| crystal | symmetry | theory | bulk modulus B [GPa] | measured |
|---|---|---|---|---|
| ZrNi2B2 | I4/mmm, no. 139 | DFT-r2SCAN | 245 | - |
| Ni3Se8 | R-3 | r²SCAN+rVV10 | 67 | - |
| Ra5ScO6 | C2/m, no. 12 | DFT-r2SCAN | 71 | - |
| BaIn2Sb4 | P21/c | r²SCAN+rVV10 | 25 | - |
| Gd3CdO | Pm-3m, no. 221 | DFT-r2SCAN | 78 | - |
| NaCl-type SrTe | - | DFT-r2SCAN | 35 | bulk modulus = 40 GPa |
| HfSe5 | Cmcm | r²SCAN+D4 | 28 | - |
| TlTe2 | Cmcm | r²SCAN+rVV10 | 29 | - |
| CaS3O10 | P2_1/c, no. 14 | DFT-r2SCAN | 31 | - |
| LaY3O6 | Ia-3, no. 206 | r²SCAN+rVV10 | 146 | - |
| SrSe2O5 | P-1, no. 2 | DFT-r2SCAN | 33 | - |
| LaPO | Cmcm, no. 63 | DFT-r2SCAN | 81 | - |